Co₄PtNi₈ in C2/m, no. 12, (100) slab, thickness t = 3.9 Å by DFT-r2SCAN => work function φ 4.29 eV